Simulation summary

r2SCAN meta-GGA run on BaMgO8Si2Sr2 (space group P-3m1), (10-10) surface plane, terminated by half a plane of BaMg over 2 O and SrSiO2 finished: surface energy γ = 1.2 J m-2
HSE06 hybrid DFT run on BiRuO5 (bismuth ruthenium oxide) (space group P1), (001) surface plane, terminated by O over O and O, from the bulk band edges finished: ionisation energy = 7.9 eV